{"compound": "AgGe₂AsP₂", "space_group": "Cc", "method": "PBEsol+D3", "remark": "doubtful: it includes the strain energy of another functional's geometry", "excess enthalpy over a mechanical mixture of Cc AgGe₂P₃ and Cc AgGe₂As₃ [meV/atom]": 13.73}